Simulation summary

Calculations on RuCo2NiAl2 in P3m1 (at 5 GPa) with hybrid DFT (HSE06) yield a calculated band gap of 0.00 eV.
Calculations on Hf2Zr2N3 in R3m (+0.8% uniaxial strain along [0001]) with DFT-PBEsol yield a calculated band gap of 0.00 eV.
With DFT-PBEsol, we obtain for Sb2CrO2S3 in I4/mmm (spins alternating (101) planes) a calculated band gap of 0.00 eV.
In experiments on unstrained RhSn2 (C16, I4/mcm), the band gap is 0 eV (a metal, no gap). With HSE12, we obtain for RhSn2 in Cmce (-1% biaxial strain in the (010) plane) a calculated band gap of 0.00 eV.